Simulation summary

Task: estimate the r2SCAN+rVV10//rev-vdW-DF2 result for PH2(a) → PH(a) + H(a) on the Ru(0001) facet (remark: the same calculation in rev-vdW-DF2 missed its lab check; the saddle is mainly another motion than the bond's breaking).
Answer: activation barrier from the adsorbed reactant 0.23 eV

Task: estimate the HSE06 hybrid DFT result for a substitutional Ni dopant (Ni_Si) in Si (charge +1, spin 1/2, about C3v symmetry, nucleus: Ni with 4 Si at 2.28 to 2.29 Å, part of the defect and with the most spin) (remark: transition-metal guests' couplings missed their lab check; sensitive to the k-mesh; much of the isotropic part may be the PAW potential's error; rough, as it's sensitive to the k-mesh; the orbital term is left out, and may be large).
Answer: principal ⁶¹Ni hyperfine value (smallest in size) 38.0 MHz, principal ⁶¹Ni hyperfine value (middle in size) 38.0 MHz, principal ⁶¹Ni hyperfine value (largest in size) -48.2 MHz and core-polarization part of the isotropic ⁶¹Ni hyperfine coupling 18.0 MHz

Q: What does LAK on r2SCAN geometries give for a Ga atom (bonded to 4 O at 1.83 to 1.90 Å) in Ga2O3 in the amorphous state (undefected host, quenched structure no. 4) (remark: such values missed their lab check; a learned potential made the glass)?
A: The quadrupole coupling C_Q of ⁷¹Ga is 13.6 MHz.

Q: What does HSE06 ΔSCF on r2SCAN+rVV10 geometries give for an N atom (bonded to 2 H and C, and to Si of the surface) of intact adsorbed aniline on dehydrated amorphous SiO2 with strained, exposed Si sites and 1.4 free OH/nm² (coverage = 0.69/nm2) (remark: not checked against measurements; one small patch, and a learned potential made the glass; the surface is metastable, as it has a lower form)?
A: The core-level N 1s binding-energy shift (relative to N bonded to 2 H and C in gaseous aniline) is 2.42 eV.

Task: estimate the DFT (PBEsol) result for wurtzite Ga0.75Sc0.25N containing 4.17 at.% lutetium relative to total cations (fully relaxed Ga34Sc12Lu2N48 supercell, one special quasi-random structure) (remark: not checked against measurements).
Answer: lattice constant a 3.292 Å and lattice constant c 5.202 Å

Q: What does B2GP-PLYP-D3(BJ)//ωB97X-D3(BJ) give for dissociative ionization of gaseous GaCl3(NH3) into GaCl2(NH3) + Cl⁺ + 2 e⁻ by electron impact (remark: not checked against measurements)?
A: The thermochemical threshold energy at 0 K is 17.38 eV.

Task: estimate the r2SCAN+rVV10 result for an MFM capacitor at V = 0 (film: Pca21 Hf0.5Zr0.5O2 (001), both electrodes: TiN (111) with Ti termination) (10 cation planes thick, ordered alloy, rock-salt TiN strained to fit the film, abrupt single-domain model, polarization counted from cubic fluorite, at the interface that the polarization points away from) (remark: not checked against measurements; the film became distorted at an interface).
Answer: areal density of contacts from the film's O to the electrode's Ti 22.7 per nm², shortest length of contacts from the film's O to the electrode's Ti 2.08 Å, mean length of contacts from the film's O to the electrode's Ti 2.16 Å, areal density of contacts from the film's Zr to the electrode's Ti 13.9 per nm², shortest length of contacts from the film's Zr to the electrode's Ti 2.90 Å and mean length of contacts from the film's Zr to the electrode's Ti 3.47 Å

Q: What does r2SCAN meta-GGA give for the N interstitial (N_i) in Hf2Si (I4/mcm, No. 140)?
A: The relaxation volume (192-site supercell) is 9.3 Å³ and the distance from the defect atom to the nearest Hf atom is 2.04 Å.

Task: estimate the LAK on r2SCAN geometries result for an O atom (bonded to 3 In; 3.79 Å from the defect) at an O vacancy (charge 0; the missing O was bonded to 1 In and 2 Zn; nearest metals In at 1.7 Å, Zn at 1.7 Å, Zn at 2.9 Å, Ga at 3.1 Å and Ga at 3.3 Å) in low-density a-InGaZnO4 model with ρ = 5.24 g·cm⁻³ (remark: such values missed their lab check; a learned potential made the glass).
Answer: quadrupole coupling C_Q of ¹⁷O 4.39 MHz

Q: What does PBEsol (partly with r2SCAN force constants) + T-matrix give for Pb on Si's site in zinc-blende GeSi (F-43m) (ordered model, neutral) (remark: not checked against measurements; the real, disordered material conducts heat much less well)?
A: The resonant phonon-scattering frequency is 1.5 THz.

Task: estimate the ωB97M-V//ωB97X-D3(BJ) result for electron-impact ion-pair formation from gas-phase Cd(OH) giving Cd⁺ + OH⁻ (remark: not checked against measurements).
Answer: thermochemical threshold energy at 0 K 8.50 eV

Task: estimate the r2SCAN meta-GGA result for an In atom (bonded to 6 O; 3.59 Å from the defect) at an O vacancy holding two H (charge 0; as two H on metals; the missing O was bonded to 3 In and 1 Ga; nearest metals Ga at 1.9 Å, In at 2.3 Å, In at 2.6 Å, In at 2.6 Å and Ga at 3.3 Å) in amorphous In-Ga-Zn oxide (In:Ga:Zn = 2:1:2) (remark: not checked against measurements; a learned potential made the glass; with the core hole its sign may differ).
Answer: initial-state In 1s binding-energy shift (relative to its element's mean in the defect-free film) -0.56 eV and initial-state In 1s binding-energy shift (relative to the same atom without the defect) -0.01 eV

Q: What does binary-encounter-Bethe (BEB) theory on Hartree-Fock orbitals with an ωB97M-V threshold give for gaseous Hf(NEtMe)2 (name: bis(ethylmethylamido)hafnium) (remark: not checked against measurements; Hartree-Fock's electronic state may differ from DFT's)?
A: The electron-impact ionization rate coefficient (Maxwellian electrons, kT = 2 eV) is 3e-15 m³/s, the electron-impact ionization rate coefficient (Maxwellian electrons, kT = 3 eV) is 1.3e-14 m³/s, the electron-impact ionization rate coefficient (Maxwellian electrons, kT = 5 eV) is 5.3e-14 m³/s and the electron-impact ionization rate coefficient (Maxwellian electrons, kT = 10 eV) is 2.1e-13 m³/s.

Task: estimate the harmonic transition-state theory on r2SCAN+rVV10//rev-vdW-DF2 result for the reaction NiCl* → Ni* + Cl* on Al/Ni-terminated NiAl(110) precovered with 6.4 CH per nm² (simulation cell of 0.94 nm² in the surface plane) (remark: the same calculation in rev-vdW-DF2 missed its lab check on clean surfaces' barriers; the surface itself rearranges; the layer rearranges into a lower form than its reference; the layer has a lower arrangement that the search missed; counts from the reactant's rearranged layer).
Answer: log10 of the forward rate constant in s⁻¹ (200 °C) 9.3, log10 of the forward rate constant in s⁻¹ (300 °C) 9.8 and log10 of the forward rate constant in s⁻¹ (400 °C) 10.2

Task: estimate the rev-vdW-DF2 with spin-orbit coupling result for AbA-BcB-AbA-stacked 3-layer WS2 (planes listed from the bottom, A/B/C for anions, doped via symmetric top and back gates, Fermi-Dirac smearing of 300 K, atomic coordinates frozen) (remark: not checked against measurements).
Answer: share of the carriers on layer 1 from the bottom with 3×10¹³ holes per cm² 0.23, share of the carriers on layer 2 from the bottom with 3×10¹³ holes per cm² 0.54, share of the carriers on layer 3 from the bottom with 3×10¹³ holes per cm² 0.23, share of the carriers on layer 1 from the bottom with 1×10¹³ holes per cm² 0.21, share of the carriers on layer 2 from the bottom with 1×10¹³ holes per cm² 0.59 and share of the carriers on layer 3 from the bottom with 1×10¹³ holes per cm² 0.21

Q: What does HISS give for a N vacancy defect (Vac_N) in sinoite (Si2N2O) (μ_tot(q = 0) = 1 μB, μ_tot(q = -1) = 0 μB) (remark: the same atoms are lower as another defect; such values missed their lab check)?
A: The vertical emission energy if radiative (electron capture at charge 0) is 1.81 eV, the vertical photoionization energy (electron release from charge -1) is 4.55 eV, the vertical emission energy if radiative (hole capture at charge -1) is 2.88 eV and the vertical photoionization energy (hole release from charge 0) is 5.62 eV.

Q: What does ωB97X-D3(BJ) give for the transition state of the gas-phase oxygen transfer Ni(CO)3 + N2O → NiO(CO)3 + N2 (along the triplet reaction path)?
A: The magnitude of the imaginary frequency is 57 cm-1, the Ni-N distance (shorter additional bond between the two reactants) is 2.22 Å, the Ni-N Mayer bond order (shorter additional bond between the two reactants) is 0.35, the Ni-N distance (longer additional bond between the two reactants) is 2.27 Å, the Ni-N Mayer bond order (longer additional bond between the two reactants) is 0.24 and the total Hirshfeld charge on the first reactant's atoms is 0.42 e.

Q: What does r2SCAN ΔSCF on r2SCAN+rVV10 geometries give for a C atom (in C12H27HfO3; bonded to O and 3 C; one of 3 alike) of the adsorbed product of the step N-H* + Hf(OtBu)4 → N-Hf(OtBu)3* + tBuOH on β-Si3N4(0001) (6.0 NH2/nm², 6.0 NH/nm²) (coverage = 0.67/nm2) (remark: not checked against measurements; the product may have lower forms)?
A: The core-level C 1s binding-energy shift (relative to C bonded to O and 3 C in gaseous Hf(OtBu)4) is -1.08 eV, the initial-state part of the C 1s shift (relative to C bonded to O and 3 C in gaseous Hf(OtBu)4) is -0.30 eV and the final-state (screening) part of the C 1s shift (relative to C bonded to O and 3 C in gaseous Hf(OtBu)4) is -0.78 eV.

Q: What does PBE0-D3(BJ) on r2SCAN+rVV10 geometries give for one triplet O2 molecule in a-SiCN:H (39 at.% H, Si36N22C28H54) (deepest energy well in a single cell, centered 2.31 Å from the closest atom of the undisturbed matrix, with a closest contact of 2.39 Å between O and H) (remark: not checked against measurements; the glass is a bond-switching model; the search can miss sites where the gas takes an electron or reacts)?
A: The solution energy (from the free gas, negative if bound) is -0.10 eV.

Task: estimate the HSE06 hybrid DFT result for (N2)_i in a-InZnO (In:Zn = 1:3) (site: beside a void, form at q = 0: N2 molecule, metal bonds: Zn at 2.27 Å on the first N, none on the second N, EC − EF = 0 eV, reference: N2(g)) (remark: a learned potential made the glass; not checked against measurements; without dispersion; one site in one model).
Answer: formation energy (charge 0) 1.67 eV

Q: What does PBEsol on r2SCAN geometries give for the (0001) intrinsic stacking fault with ...ABABCACA... stacking in Ti (P6_3/mmc, No. 194) (3% out-of-plane compression, with work against the resulting constant stress counted in the energy) (remark: not checked against measurements)?
A: The fault energy is 360 mJ/m².

Q: What does PBEsol + defect scattering theory give for a Si vacancy defect (Vac_Si) in Ti5Si3 (P6_3/mcm, No. 193) (remark: not checked against measurements; only the initial slope, as a whole at.% may add far less; may not be converged with the cell's size; it's magnetic in only some functionals)?
A: The residual resistivity in the dilute limit (averaged over directions) is 57.4 μΩ cm per at.%.

Q: What does scalar-relativistic PBE0 give for a neutral O atom interacting with a neutral Mo atom in vacuum (state: lowest found, energy reference: free atoms) (remark: not checked against measurements)?
A: The interaction energy (0.15 Å apart) is 11007.6 eV, the interaction energy (0.2 Å apart) is 6469.0 eV, the interaction energy (0.25 Å apart) is 4067.4 eV, the interaction energy (0.3 Å apart) is 2657.9 eV, the interaction energy (0.35 Å apart) is 1803.6 eV and the interaction energy (0.4 Å apart) is 1269.4 eV.

Task: estimate the LAK on r2SCAN geometries result for an O atom (bonded to 1 Ga and 2 Zn; 2.98 Å from the defect) at interstitial H (charge +1; as a hydroxyl; nearest metals Zn at 2.3 Å, Zn at 2.4 Å, Zn at 2.5 Å, Zn at 2.7 Å and Zn at 3.0 Å) in amorphous Ga-Zn oxide (Ga:Zn = 1:5) (remark: such values missed their lab check; a learned potential made the glass).
Answer: quadrupole coupling C_Q of ¹⁷O 3.37 MHz

Q: What does binary-encounter-Bethe (BEB) theory on Hartree-Fock orbitals with an ωB97M-V threshold give for gaseous SiH2(OMe2) (name: (dimethyl ether)dihydridosilicon) (remark: not checked against measurements)?
A: The electron-impact ionization rate coefficient (Maxwellian electrons, kT = 2 eV) is 9.9e-16 m³/s, the electron-impact ionization rate coefficient (Maxwellian electrons, kT = 3 eV) is 5.1e-15 m³/s, the electron-impact ionization rate coefficient (Maxwellian electrons, kT = 5 eV) is 2.4e-14 m³/s and the electron-impact ionization rate coefficient (Maxwellian electrons, kT = 10 eV) is 9.7e-14 m³/s.

Q: What does DFT (PBEsol) give for interstitial B in Mo3Si (Pm-3n) (remark: not checked against measurements)?
A: The formation energy relative to that of B's most stable site (extreme Mo-rich limit, where a native defect costs no energy) is 3.70 eV, the formation energy relative to that of B's most stable site (extreme Si-rich limit, where a native defect costs no energy) is 1.73 eV and the formation energy relative to that of B's most stable site (chemical potentials midway between their two extremes) is 2.30 eV.

Task: estimate the HSE06 + Boltzmann transport with a constant mean free path result for L12 LuPt3 (Pm-3m) (r2SCAN structure) (remark: not checked against measurements).
Answer: transverse orbital magnetoresistance Δρ/ρ (averaged over three axes, with field times mean free path at 100 T nm) 0.85 %, transverse orbital magnetoresistance Δρ/ρ (averaged over three axes, with field times mean free path at 1000 T nm) 24 %, longitudinal orbital magnetoresistance Δρ/ρ (averaged over three axes, with field times mean free path at 100 T nm) 0.52 % and longitudinal orbital magnetoresistance Δρ/ρ (averaged over three axes, with field times mean free path at 1000 T nm) 22 %

Q: What does ωB97M-V//PBE0-D3(BJ) give for gaseous CoCl2(NH2Me)?
A: The energy of the broken-symmetry doublet relative to the quartet is 70.9 kJ/mol.

Task: estimate the r2SCAN+rVV10 result for wurtzite GaN containing 33.3 at.% antimony relative to total cations (fully relaxed Ga32Sb16N48 supercell, one special quasi-random structure).
Answer: volume per cation site 26.22 Å³, c/a ratio 1.697 and mean internal parameter u 0.3691

Task: estimate the ωB97M-V//r2SCAN+rVV10 result for the reaction O-H* + HfCp(NMe2)3 → O-Hf(C5H5)(NMe2)2* + HNMe2 (HfCp(NMe2)3 = (cyclopentadienyl)tris(dimethylamido)hafnium) at a full inhibitor layer of butanethiol (bound by BuSH + OH* → C4H9S* + H2O; 3.3 per nm²), less one molecule per cell, on amorphous HfO2 with 6.7 OH per nm² (1.19 nm² cell) (remark: not checked against measurements; one patch of a glass that a learned potential made; the separated products may be too high).
Answer: reaction energy (from the separated reactants to the separated products) -1.57 eV

Q: What does rev-vdW-DF2 give for C2 on Al/Rh-terminated RhAl(110)?
A: The net Bader charge on the adsorbate is -1.48 e, the work function change on adsorption (one adsorbate per 1.01 nm²) is 0.12 eV and the highest harmonic wavenumber of the adsorbate is 1590 cm-1.

Task: estimate the ωB97X-D3(BJ) result for the transition state of the gas-phase ligand exchange Si(CH3)3(N(CH3)2) + BH3 → SiH(CH3)2(N(CH3)2) + BH2CH3 (on the S = 0 spin surface).
Answer: Si-C distance (breaking bond) 1.99 Å, Si-C Mayer bond order (breaking bond) 0.74, B-H distance (breaking bond) 1.21 Å, B-H Mayer bond order (breaking bond) 0.77, Si-H distance (forming bond) 2.09 Å and Si-H Mayer bond order (forming bond) 0.16